DFT results

Q: What does r2SCAN on r2SCAN+rVV10 geometries give for the reaction As-Se + HCl → As-Cl + H-Se of one molecule with one As-Se bond in a-As$_2$Se$_3$ (for one 2.42 Å As–Se bond chosen for its low-energy transition state, attacked As coordinated by 3 Se, leaving Se by 2 As, As–Se–As angle 105°) (remark: the same calculation in r2SCAN+rVV10 missed its lab check on reaction energies; a learned potential made the glass; the attacked bond doesn't fully break)?
A: The reaction energy (from the free gas and the empty glass, negative if favourable) is 0.37 eV.